First-principles data

According to rev-vdW-DF2, CCO adsorbed on the W (110) facet (remark: this method missed its lab check) has a formation energy (against CH4(g), H2O(g) and H2(g)) of 1.70 eV.

At the B2GP-PLYP-D3(BJ)//ωB97X-D3(BJ) level, the gas-phase dissociative ionization e⁻ + AsH2(OSiMe3) → AsH2⁺ + OSiMe3 + 2 e⁻ (remark: not checked against measurements) shows a thermochemical threshold energy at 0 K of 12.85 eV.